According to r2SCAN+rVV10, the reaction Si-H* + GeH4 → Si-GeH3* + H2 on Si₀.₅Ge₀.₅(100)-(2×1) slab with one H adsorbed on each atom of the surface dimers (surface cell area 1.22 nm²) (remark: one random arrangement of the alloy; other bonds change too) has a length of the new Ge-Si bond in the product of 2.37 Å.